Calculated properties

Calculations on Mo interstitial in a-Nb2O5 (defect charge +6, E_F at mid-gap, mean over cells (lowest-energy site in each)) with PBEsol on r2SCAN geometries (remark: not checked against measurements; a learned potential made the glass) yield a solution energy (against bulk Mo) of -4.58 eV and a solution energy (against a free Mo atom) of -11.70 eV.